Computed values

Calculations on gaseous N2H⁻ (singlet, in loosely held pieces, anion of: diazenyl radical) with ωB97X-D3(BJ) yield a N–N distance of 1.090 angstrom and a H-N-N angle of 81 degrees.

Calculations on the reaction BuNH2 → C4H10N* + H* (by C-H scission; BuNH2 = butylamine) on clean Ru(0001) (supercell area 1.01 nm², p_gas = 10 Pa) with transition-state theory on rev-vdW-DF2//r²SCAN+rVV10 (remark: this method missed its lab check on sticking probabilities) yield an Arrhenius activation energy of the surface reaction starting from the adsorbed state at 250 °C of 0.47 eV, a log10 of the first-order rate constant for reaction of the adsorbed species, in s⁻¹, at 250 °C of 8.2, a log10(k_rev/s⁻¹) at 250 °C of 6.0 and a lg of the reactive collision probability at the surface at 250 °C of 0.0.